Computed values

Within HSE, Ca2LaSi6 (space group P6/mmm) (remark: doubtful) is found to have a N(E) within ~0.2 eV of EF of 0.478 states/eV per atom.
Within HSE, AsLa2Pd2Sn (space group P-6m2, #187) (remark: doubtful: it includes the strain energy of another functional's geometry) is found to have a formation enthalpy of -1.3 eV atom⁻¹.
TaNiCuAl (space group F-43m) (on the lattice of TaIrCuAl) was studied in mBEEF, where its computed bandgap equals 0.0 eV.
InS3Si (space group P-31m, #162) was studied in r²SCAN+D3(BJ) (remark: without LO-TO splitting), where its highest-frequency Γ mode without LO–TO splitting equals 592 1/cm.